Calculated properties

substitutional B at the Si site near the interface between SiO2 and the polar faces of 4H-SiC (1.5 Å into the 4H-SiC from interface 2, the C face, (000-1), of 4H-SiC against SiO2, at a site bonded to 4 C) was studied in HSE06 (remark: one site in one model; this method missed its lab check), where its (0/-1) charge transition level above the VBM of amorphous SiO2 equals 3.34 eV and its E_CBM(a-SiO2) − ε(0/-1) equals 4.13 eV.